{"formula": "BaVF6", "sg": "No. 166", "xc": "PBEsol+SOC", "net magnetic moment [μB/atom]": 0.12}
{"formula": "Sr2MnWO6", "sg": "No. 14", "case": "+0.8% equibiaxial strain in (100)", "xc": "hybrid DFT (HSE06)", "remark": "not the ground state", "net magnetic moment [μB/atom]": 0.50}
{"formula": "Fe3Pd5", "sg": "No. 65", "case": "in the ferromagnetic phase", "xc": "DFT (r2SCAN)", "net magnetic moment [μB/atom]": 1.45}
{"formula": "NbCo2", "sg": "No. 194", "case": "uniaxial [0001] strain of -1%", "xc": "HISS", "net magnetic moment [μB/atom]": 1.53}
{"formula": "TaFe6In", "sg": "No. 123", "xc": "DFT-PBEsol", "net magnetic moment [μB/atom]": 1.46}
{"formula": "Ir3Ni", "sg": "No. 166", "xc": "DFT-PBEsol", "net magnetic moment [μB/atom]": 0.03}
{"formula": "Mn2Ir4TlAl", "sg": "P4/mmm", "xc": "TASK", "remark": "not the ground state", "net magnetic moment [μB/atom]": 0.92}
{"formula": "FePd4Ni4", "sg": "No. 12", "xc": "EV93", "net magnetic moment [μB/atom]": 0.79}
{"formula": "Co3Si", "sg": "No. 225", "case": "using the Ru3Si cell parameters", "xc": "hybrid DFT (HSE06)", "net magnetic moment [μB/atom]": 1.36}
{"formula": "YNi3B2", "sg": "No. 191", "case": "using the YRh3B2 cell parameters", "xc": "r2SCAN+rVV10", "net magnetic moment [μB/atom]": 0.00}
{"formula": "MgCo4Zn3", "sg": "P4/mmm", "xc": "rVV10", "net magnetic moment [μB/atom]": 0.60}
{"formula": "ordered MgHf0.5Zr0.5CoGa", "sg": "No. 115", "case": "using the Mg2HfZrRh2Ga2 cell parameters", "xc": "PBEsol+SOC", "net magnetic moment [μB/atom]": 0.18}
{"formula": "Fe3Si2", "sg": "No. 166", "case": "(0001) biaxial strain, ε∥ = -2.25%, ε⊥ = 0", "xc": "DFT-PBEsol", "net magnetic moment [μB/atom]": 0.90}
{"formula": "MnCo2Sn", "sg": "No. 225", "case": "+3% axial strain along [110] at fixed cross-section", "xc": "DFT (r2SCAN)", "net magnetic moment [μB/atom]": 1.32, "measured": "unstrained MnCo2Sn (Fm-3m): saturation moment per atom 1.27 μB"}
{"formula": "BaVI4", "sg": "No. 10", "case": "magnetic ordering: UUD", "xc": "DFT (LDA)", "net magnetic moment [μB/atom]": 0.17}
{"formula": "U4Ir4TlIn", "sg": "No. 83", "case": "+2.25% equibiaxial strain in (001)", "xc": "DFT (LDA)", "net magnetic moment [μB/atom]": 0.20}
{"formula": "Lu2CrAlO6", "sg": "No. 123", "xc": "WC+U", "remark": "not the ground state", "net magnetic moment [μB/atom]": 0.30}
{"formula": "MnCoPd2Ni8", "sg": "No. 2", "case": "+0.8% equibiaxial strain in (001)", "xc": "DFT (r2SCAN)", "net magnetic moment [μB/atom]": 1.02}
{"formula": "V4Nb2MoWTe16", "sg": "Amm2", "xc": "BEEF-vdW", "net magnetic moment [μB/atom]": 0.16}
{"formula": "Mn4FePd3", "sg": "No. 47", "xc": "BEEF-vdW", "net magnetic moment [μB/atom]": 2.20}
{"formula": "FeCo2Rh", "sg": "No. 139", "xc": "BLYP", "net magnetic moment [μB/atom]": 1.48}
{"formula": "MnIrPt6", "sg": "No. 139", "xc": "MS0", "net magnetic moment [μB/atom]": 0.00}
{"formula": "NdPt2SiGe", "sg": "I4mm", "case": "+2.4% shear strain between [001] and [100]", "xc": "DFT-PBEsol", "net magnetic moment [μB/atom]": 0.69}
{"formula": "CrHgO2", "sg": "R-3m", "case": "spins parallel", "xc": "DFT (LDA)", "net magnetic moment [μB/atom]": 0.58}